wurtzite (B4) ZnO with a bare (10-10) surface, Cl atom (in Cl3Si; bonded to Si, and to Zn of the surface; Cl-Si 2.10 Å, Cl-surface Zn 2.56 Å) of the adsorbed product of the step Si2Cl6 → SiCl3* + SiCl3* (SiCl3 = trichlorosilyl), coverage 0.75 × 10¹⁴ cm⁻² / PBEsol ΔSCF on r2SCAN+rVV10 geometries (remark: not checked against measurements; the product may have lower forms) / Cl 2p3/2 binding energy shift relative to Cl bonded to Si in gas-phase Si2Cl6: -0.79 eV
pristine Ir(111) surface, reaction Hf(NMe2)4 → Hf(NMe2)3* + NMe2* (dissociative adsorption), A = 1.02 nm² per surface cell / rev-vdW-DF2//r2SCAN+rVV10 (remark: r2SCAN+rVV10 missed its lab check on barriers; a higher saddle may lie on the way; crowded by its periodic images; the saddle covers only a later part of the step; the saddle covers only part of the step) / reverse activation barrier E_a(rev): 0.18 eV
interstitial O near the interface of amorphous HfO2 on amorphous InGa3Zn2O8, 0.1 Å into the amorphous HfO2 from interface 2, bonded to 1 In + 2 O at charge +2, bonded to 2 Ga + 1 In + 1 Zn at charge -2 / HISS (remark: one site in one model; the defect moves or rebonds away from this site; its depth differs with its charge; the same calculation in HSE06 missed its lab check) / (+1/0) charge transition level above the VBM of amorphous InGa3Zn2O8: 1.65 eV
Cu (space group Fm-3m, #225), pair of substitutional Ta and S atoms on the Cu sublattice, 108-atom host supercell / DFT (r2SCAN) / Ta–S separation in the most stable configuration found: 2.46 Å
N_O in amorphous In-Ga-Zn-O (In:Ga:Zn = 1:4:1), site: O, original bonds: O–Ga 1.85 Å, O–Ga 1.91 Å, O–Ga 2.01 Å / DD-PBE0 (remark: a learned potential made the glass; not checked against measurements, and a related check on crystals missed; a single hole may be bound too weakly; one site in one model; includes a lasting rearrangement of the glass) / (0/1-) acceptor level below the conduction band: 1.69 eV / acceptor ionization energy (0/1-): 2.15 eV
amorphous oxide of Ga and Zn in the atomic ratio 2:1, Zn atom (bonded to 4 O; 2.98 Å from the defect) at interstitial H (charge -1; as H on metal; nearest metals Ga at 1.6 Å, Zn at 1.8 Å, Zn at 3.0 Å, Ga at 3.4 Å and Ga at 3.4 Å) / DFT (r2SCAN) (remark: such values missed their lab check; a learned potential made the glass; usually not the lowest form at this charge) / zinc-67 quadrupolar coupling C_Q: 19.2 MHz / η_Q: 0.80
monoclinic ZrO2 (space group P21/c, #14), calcium on the zirconium site complexed with carbon on the oxygen site, charge -1, spin 1/2, on the O site with 3 Zr at a mean 2.09 Å, about C1 symmetry, nucleus: Zr with 7 O at 2.05 to 2.27 Å, 3.13 Å from the atom with the most spin / PBEsol on HSE06 geometries / e²qQ/h (⁹¹Zr): -23.3 MHz / net spin within the atom's Voronoi cell: 0.015 electrons
MgO (space group Fm-3m), Ga on Mg's site next to Li on Mg's site, charge -1, spin 1/2, about C2v symmetry, nucleus: Mg with 6 O at 2.02 to 2.11 Å, 4.36 Å from the atom with the most spin, mean of 2 alike / PBEsol on HSE06 geometries (remark: this charge is never the stable one; the isotropic part lacks core polarization) / isotropic hyperfine constant a(²⁵Mg): -9.32 MHz / anisotropic ²⁵Mg hyperfine coupling constant b (A∥ = a + 2b): -0.28 MHz
diffusion of the interstitial B along the Σ3 (111)[1-10] symmetric tilt grain boundary in CsCl-type NiAl / RPBE (remark: not checked against measurements) / migration barrier along [1-10]: 0.26 eV / migration barrier along [11-2]: 0.26 eV / lowest-direction migration energy relative to bulk: 0.09 eV / migration barrier in the easiest direction minus the bulk's, plus the segregation energy: -1.08 eV
La- and P-codoped o-Hf0.5Zr0.5O2 (Pca2₁), La at 3.12% and P at 3.12% of the cation sublattice, at zero stress, one Hf15Zr15LaPO64 SQS realization, spatially uniform switching, roles of polar and spacer layers exchanged / r2SCAN+rVV10 / volume per cation at the transition state: 34.10 Å3 / calculated band gap (at the transition state): 4.42 eV
monoclinic HfO2 (space group P21/c), Sr on Hf's site next to interstitial Cu, charge +1, atom: Cu with 4 O at 1.82 to 1.84 Å and 2 Hf at 2.58 Å, part of the defect / DFT (r2SCAN) / Cu Bader charge q (ground state): 1.12 e
α-cristobalite SiO2(101) surface with a single-silanol density of 4.9 nm⁻², reaction O-Sb(NMe2)2* + H → O-Sb(NMe2)(NMeCH2)* + H2 (hydrogen abstraction by a radical; following O-H* + Sb(NMe2)3 → O-Sb(NMe2)2* + HNMe2; the grafted Sb is bonded to one O of the surface), A = 1.63 nm² per surface cell / HSE06-D3(BJ)//r2SCAN+rVV10 (remark: not checked against measurements) / activation energy from the adsorbed state: 0.03 eV / transition state energy with respect to the isolated reactants: 0.09 eV / ΔE‡_rev (referenced to an intermediate): 0.61 eV / overall energy barrier including desorption (largest rise from any state to a later one): 0.09 eV
tetragonal P4mm PbZr0.5Ti0.5O3(001) ferroelectric capacitor with Ni(001) electrodes under short-circuit boundary conditions, 17 cation planes thick, ending in PbO, ordered alloy, fcc Ni strained to fit the film, single domain, at the interface that the polarization points toward / r2SCAN+rVV10 (remark: not checked against measurements; an interface reacted) / 2D density of O(film)···Ni(electrode) close contacts: 3.1 per nm² / shortest contact distance between film O and electrode Ni atoms: 2.05 Å / average length of interfacial contacts between O atoms of the film and Ni atoms of the electrode: 2.05 Å / 2D density of Pb(film)···Ni(electrode) close contacts: 15.7 per nm² / shortest contact distance between film Pb and electrode Ni atoms: 2.61 Å / average length of interfacial contacts between Pb atoms of the film and Ni atoms of the electrode: 2.75 Å
wurtzite AlN, arsenic on the aluminum site, N↑ − N↓ equivalent to 1 μB at q = -1 and 0 μB at q = -2 / hybrid DFT (HSE06) (remark: one charge is never the lowest (negative U); such energies were too low in their lab check) / vertical transition energy for radiative electron capture, initial charge state -1: 0.11 eV / optical ionization energy (vertical) for electron detrapping from charge -2: 2.03 eV / vertical emission energy for radiative capture of a hole by the defect in charge state -2: 3.57 eV / vertical absorption energy for exciting a valence band electron to the defect at charge -1: 5.49 eV
amorphous oxide of In and Ga in the atomic ratio 1:2, O atom (bonded to 1 In and 2 Ga at 1.83 to 2.09 Å) (the highest in coupling of 3 such), quenched structure 6, no defects / r2SCAN with semicore states (remark: such values missed their lab check; a learned potential made the glass) / ¹⁷O C_Q: 5.83 MHz
layered hexagonal AlN co-doped with 8.33 cat% Zn and 8.33 cat% Ti, held flat, epitaxially strained to the (0001) plane of the wurtzite phase at +3% biaxial strain, single Al40Zn4Ti4N48 SQS / HSE06 on r2SCAN+rVV10 geometries (remark: not checked against measurements) / energy referenced to the wurtzite film: 162.3 meV per formula unit